Formula & Space group & Case & Theory & Remark & Result & measured \\
\hline
ordered Ga$_{0.625}$Al$_{0.375}$Se & P3m1, no. 156 & under biaxial strain of +2% in the (0001) plane & PBE+D3(BJ) & - & min. optical phonon freq. at Γ (imag. as negative) 13.65 cm⁻¹ & - \\
PtCoK$_{2}$F$_{6}$ & P4/mmm, no. 123 & - & PBEsol & - & mass density 5.050 g/cm³; average nearest-neighbour interatomic distance 2.194 Å & - \\
RuCo & Cm & - & PET-OMat-S (machine-learned potential) & - & formation enthalpy 0.2 eV/atom & - \\
HfSi$_{5}$N$_{8}$ & Pm, no. 6 & - & vdW-DF-C09 & - & harmonic mean of the directional hole effective masses 1.125 mₑ & - \\
GeSi2 & C2/m & +3% biaxial strain in the (001) plane & PW91 & - & energy difference ΔE with respect to the unstrained lattice 19.00 meV per atom; mean in-plane stress σ$_{∥}$ (positive = tensile) 4.488 GPa & - \\
Cd$_{6}$Se$_{5}$Te & R3, no. 146 & - & PBEsol & - & cell length a 7.539 Å; unit-cell parameter c 21.34 Å; mass density 5.678 g/cm³; average nearest-neighbour interatomic distance 2.650 Å; shortest Te–X distance (X in the first shell) 2.783 Å; longest Te bond length in the first coordination shell 2.784 Å & - \\
B1 ZrN & - & - & SevenNet-l3i5 (machine-learned potential) & without LO-TO splitting & highest Γ-point phonon frequency 452 cm⁻¹ & - \\
fluorite-type SrCl$_{2}$ & - & under biaxial strain of +2% in the (001) plane, other dimensions fixed & PBEsol & - & total (electronic + ionic) dielectric constant 9 & unstrained SrCl2 (Fm-3m): static permittivity 9.19 (298 K) \\